compound  symmetry  method  result
ScNi2P2  P-3m1  r2SCAN+rVV10  volume 14.2 Å³/atom
Pb4S3Se3Te2  P3m1  rVV10  formation energy -0.10 eV/atom